At the r2SCAN level, Ru diffusion along the Σ5 (210)[001] symmetric tilt grain boundary in fcc Rh (remark: this method missed its lab check) shows a Ru–V pair migration energy along [1-20] (Rh sites) of 1.44 eV, a Ru interstitial(cy) migration barrier along [001] of 0.93 eV and a Ru interstitial(cy) migration barrier along [1-20] of 1.15 eV.